V2CoNiSi2 (vanadium cobalt nickel silicide) [R3m, No. 160]; PET-OMat-S (machine-learned potential); lowest zone-center optical phonon frequency (negative if imaginary) 152.8 cm-1
In2GaAl3P6 (indium gallium aluminum phosphide) [P-4m2, No. 115], (110) plane strained biaxially by -3%; GFN1-xTB (tight binding); strain energy Es 13.14 meV per atom; mean biaxial stress (tension positive) -3.165 GPa
InAlNSb [R3m, No. 160]; WC; volume 22 Å3/atom
In4SeS3 [Pm, No. 6]; DFT-PBEsol; static dielectric constant κ 20
BO2N, atomically thin sheet, +1% in-plane uniaxial strain perpendicular to the shortest lattice vector, other dimensions fixed; SevenNet-0 (machine-learned potential); lowest zone-center optical phonon frequency (negative if imaginary) -590.7 cm-1
LiAgBi2O6 (lithium silver bismuth oxide) [R32, No. 155]; MACE-MPA-0 (machine-learned potential); K0 93 GPa
trigonal tellurium [P3_221, No. 154], uniaxial strain ε = -0.8% along [11-20]; PBE+D3(BJ); strain averaged over the two transverse directions 0.221 %
Ta2Cu [P4/mmm]; PW91; elastic Debye temperature θD 253.5 K
Tl3BiV2O8 (thallium bismuth vanadium oxide) [P-3m1, No. 164]; PBE+U; cell parameter a 5.934 Å; cell length c 8.073 Å
TaWC2 (tantalum tungsten carbide) [R-3m, No. 166]; AM05 (remark: doubtful: it includes the strain energy of another functional's geometry); formation energy per atom -0.3 eV per atom
zirconium(IV) sulfide (ZrS2) [P-3m1, No. 164], pressure: 3 GPa; GFN1-xTB (tight binding) (remark: doubtful: it relaxed to a cell whose proportions differ from the given one's by over 8%); volume 21 Å3/atom
TiSF2 [P4/mmm]; DFT-PBEsol; K0 102 GPa